DFT results

| compound | space group | functional | volume [Å³ per atom] |
|---|---|---|---|
| In2NP | P3m1, no. 156 | GGA-PBEsol | 20.2 |
| Ta2W2O11 | R-3m, no. 166 | PBE+D3(BJ) | 15.8 |